First-principles data

Task: estimate the HSE06 on r²SCAN+rVV10 geometries result for P21/c HfO2 with 18.8% of the cations replaced by Lu, charge-balanced by O vacancies at 4.69% site concentration (fully relaxed Hf26Lu6O61 supercell, one special quasi-random structure) (remark: not checked against measurements; the polar phase is strongly distorted; a more distorted form of the stress-free polar phase is lower).
Answer: energy referenced to the polar Pca21 structure -38.5 meV per formula unit

Q: What does LDA give for defective monoclinic Hf0.75Zr0.25O2 (P21/c) containing non-charge-compensated O vacancies, 3.12% of O sites (fully relaxed Hf24Zr8O62 supercell, one special quasi-random structure) (remark: not checked against measurements)?
A: The energy referenced to the polar Pca21 structure is -36.1 meV per formula unit.

Task: estimate the HSE06 on r²SCAN+rVV10 geometries result for tetragonal (P42/nmc) HfO2 with Gd on 6.25% of the cation sites and Ta on 6.25% of the cation sites (stress-free, one quasi-random Hf28Gd2Ta2O64 cell) (remark: the same calculation in r2SCAN+rVV10 missed its lab check; the tetragonal cell is distorted, and is tetragonal only on average).
Answer: energy referenced to the polar Pca21 structure 46.6 meV per formula unit

Task: estimate the r2SCAN result for Ba-substituted Pbca HfO2 (antipolar orthorhombic), Ba/(all cations) = 6.25%, compensating O vacancy site fraction = 3.12% (fully relaxed Hf30Ba2O62 supercell, one special quasi-random structure) (remark: not checked against measurements).
Answer: energy referenced to the polar Pca21 structure -24.2 meV per formula unit

Q: What does LDA give for vacancy-compensated N-doped Hf0.5Zr0.5O2 in the antipolar Pbca phase (anion sites 6.25% N, O sites 3.12% vacant) (fully relaxed Hf16Zr16O58N4 supercell, one special quasi-random structure) (remark: not checked against measurements)?
A: The energy referenced to the polar Pca21 structure is 6.9 meV per formula unit.

Q: What does PBEsol give for Zn-doped tetragonal (P42/nmc) Hf0.5Zr0.5O2 with Zn on 9.38% of cation sites and compensating vacancies on 4.69% of O sites (fully relaxed Zr15Hf14Zn3O61 supercell, one special quasi-random structure) (remark: the same calculation in r2SCAN+rVV10 missed its lab check; the tetragonal cell is distorted, and is tetragonal only on average)?
A: The energy referenced to the polar Pca21 structure is -38.0 meV per formula unit.

Q: What does PBEsol give for Ga,Sc-codoped m-Hf0.5Zr0.5O2 (P21/c), 6.25% Ga and 6.25% Sc per cation site, compensating V_O on 3.12% of O sites (fully relaxed Hf14Zr14Ga2Sc2O62 supercell, one special quasi-random structure) (remark: not checked against measurements; a more distorted form of the stress-free polar phase is lower)?
A: The energy referenced to the polar Pca21 structure is -50.5 meV per formula unit.

Task: estimate the r2SCAN result for antipolar Pbca HfO2 with a cation-site Si fraction of 6.25% and an uncompensated O-site vacancy fraction of 3.12% (fully relaxed Hf30Si2O62 supercell, one special quasi-random structure) (remark: not checked against measurements).
Answer: energy referenced to the polar Pca21 structure 5.0 meV per formula unit

Q: What does r2SCAN give for monoclinic HfO2 of space group P21/c doped with Y at a 6.25% cation-site fraction and F at a 3.12% anion-site fraction (fully relaxed Hf30Y2O62F2 supercell, one special quasi-random structure) (remark: not checked against measurements)?
A: The energy referenced to the polar Pca21 structure is -52.9 meV per formula unit.

Q: What does HSE06 on r²SCAN+rVV10 geometries give for antipolar Pbca-Hf0.5Zr0.5O2 with 6.25% of the host cations replaced by indium and 6.25% by tantalum (fully relaxed Hf14Zr14In2Ta2O64 supercell, one special quasi-random structure) (remark: not checked against measurements)?
A: The energy referenced to the polar Pca21 structure is -8.0 meV per formula unit.

Q: What does PBEsol give for the antipolar Pbca polymorph of Hf0.5Zr0.5O2 co-substituted with lanthanum (6.25% of metal sites) and aluminum (6.25% of metal sites) and compensated by oxygen vacancies (3.12% of oxygen sites) (fully relaxed Hf14Zr14La2Al2O62 supercell, one special quasi-random structure) (remark: not checked against measurements; the polar phase is strongly distorted)?
A: The energy referenced to the polar Pca21 structure is -4.4 meV per formula unit.

Task: estimate the LDA result for the antipolar Pbca polymorph of ZrO2 co-substituted with aluminum (3.12% of metal sites) and scandium (3.12% of metal sites) and compensated by oxygen vacancies (1.56% of oxygen sites) (fully relaxed Zr30AlScO63 supercell, one special quasi-random structure) (remark: not checked against measurements).
Answer: energy referenced to the polar Pca21 structure -7.9 meV per formula unit

Q: What does PBEsol give for Bi-substituted Pbca HfO2 (antipolar orthorhombic), Bi/(all cations) = 6.25%, compensating O vacancy site fraction = 1.56% (fully relaxed Hf30Bi2O63 supercell, one special quasi-random structure) (remark: not checked against measurements)?
A: The energy referenced to the polar Pca21 structure is -10.3 meV per formula unit.

Q: What does PBEsol give for P42/nmc-phase ZrO2 with 6.25% La and 6.25% Ga cation substitution, compensated by vacancies on 3.12% of the O sites (fully relaxed Zr28La2Ga2O62 supercell, one special quasi-random structure) (remark: the same calculation in r2SCAN+rVV10 missed its lab check; the polar phase is strongly distorted)?
A: The energy referenced to the polar Pca21 structure is -34.3 meV per formula unit.

Task: estimate the HSE06 on r²SCAN+rVV10 geometries result for tetragonal (P42/nmc) Hf0.25Zr0.75O2 with Ce on 6.25% of the cation sites (stress-free, one quasi-random Zr23Hf7Ce2O64 cell) (remark: the same calculation in r2SCAN+rVV10 missed its lab check).
Answer: energy referenced to the polar Pca21 structure 31.9 meV per formula unit

Task: estimate the r2SCAN result for P21/c ZrO2 with 6.25% of the cations replaced by La, charge-balanced by O vacancies at 1.56% site concentration (fully relaxed Zr30La2O63 supercell, one special quasi-random structure) (remark: not checked against measurements).
Answer: energy referenced to the polar Pca21 structure -23.6 meV per formula unit

Q: What does r2SCAN give for tetragonal (P42/nmc) ZrO2 with Ni on 6.25% of the cation sites and compensating vacancies on 3.12% of the O sites (stress-free, one quasi-random Zr30Ni2O62 cell) (remark: the same calculation in r2SCAN+rVV10 missed its lab check)?
A: The energy referenced to the polar Pca21 structure is -12.8 meV per formula unit.

Task: estimate the LDA result for La/Ta co-doped orthorhombic Pbcn HfO2 with 3.12% La and 3.12% Ta on the cation sites (fully relaxed Hf30LaTaO64 supercell, one special quasi-random structure) (remark: not checked against measurements).
Answer: energy referenced to the polar Pca21 structure 108.6 meV per formula unit

Task: estimate the PBEsol result for Al,Ge-codoped m-HfO2 (P21/c), 12.5% Al and 6.25% Ge per cation site, compensating V_O on 3.12% of O sites (fully relaxed Hf26Al4Ge2O62 supercell, one special quasi-random structure) (remark: not checked against measurements; the polar phase is strongly distorted).
Answer: energy referenced to the polar Pca21 structure -76.1 meV per formula unit

Q: What does LDA give for P21/c Hf0.5Zr0.5O2 with 6.25% of the cations replaced by Er, charge-balanced by O vacancies at 1.56% site concentration (fully relaxed Hf15Zr15Er2O63 supercell, one special quasi-random structure) (remark: not checked against measurements)?
A: The energy referenced to the polar Pca21 structure is -33.7 meV per formula unit.

Q: What does LDA give for monoclinic (P21/c) Hf0.5Zr0.5O2 with Al on 12.5% of the cation sites, Ti on 6.25% of the cation sites and compensating vacancies on 3.12% of the O sites (stress-free, one quasi-random Hf13Zr13Al4Ti2O62 cell) (remark: not checked against measurements; a more distorted form of the stress-free polar phase is lower)?
A: The energy referenced to the polar Pca21 structure is -62.8 meV per formula unit.

Task: estimate the PBEsol result for nonpolar orthorhombic Pbcn HfO2 co-doped with 12.5 cat.% Y and 6.25 cat.% Ge and charge-compensated by vacancies on 3.12% of the oxygen sites (fully relaxed Hf26Y4Ge2O62 supercell, one special quasi-random structure) (remark: not checked against measurements).
Answer: energy referenced to the polar Pca21 structure 103.8 meV per formula unit

Q: What does PBEsol give for antipolar orthorhombic (Pbca) Hf0.5Zr0.5O2 with W on 12.5% of the cation sites and compensating vacancies on 6.25% of the cation sites (stress-free, one quasi-random Zr14Hf12W4O64 cell) (remark: not checked against measurements; the polar phase is strongly distorted)?
A: The energy referenced to the polar Pca21 structure is 3.8 meV per formula unit.

Task: estimate the PBEsol result for P21/c ZrO2 with 6.25% of the cations replaced by Ga, charge-balanced by O vacancies at 1.56% site concentration (fully relaxed Zr30Ga2O63 supercell, one special quasi-random structure) (remark: not checked against measurements).
Answer: energy referenced to the polar Pca21 structure -45.5 meV per formula unit